wurtzite aluminum nitride, defect pair of aluminum-site silicon and a missing nitrogen atom, net spin 0 μB at charge +2 and 1 μB at charge +1 / r²SCAN + one-dimensional multiphonon theory with HSE06 coupling (remark: the pair isn't bound at some charges; from an extrapolated curve; other routes probably dominate; such values missed their lab check badly, and real capture can be far faster) / electron trapping cross-section at 300 K, direct multiphonon mechanism, trap charge +2 before capture: 5.2e-19 cm²
Hf(CH2)(CH3)Cp2 adsorbed on Si-terminated HfSi(210) (axes b < c < a) / optB88-vdW//rev-vdW-DF2 (remark: the same calculation in rev-vdW-DF2 missed its lab check) / formation energy w.r.t. Hf(s) + CH4(g) + H2(g): 9.35 eV